First-principles data

compound  symmetry  system  method  result
Cs₅H₄ (cesium hydride)  P3̄m1, #164  -  r2SCAN  calculated density 3.16 g/cc; ΔE vs. competing phases 40 meV/atom; cohesive energy 1.61 eV per atom; total DOS at the Fermi energy 0.14 per eV per atom
Cd1 S1 Te4 Zn4  Imm2, #44  interstitial H atom (Hᵢ)  the study of a defect (r2SCAN+rVV10, against HSE06's band edges)  E_form (mid-gap Fermi level, growth conditions favoring the defect) 2.03 eV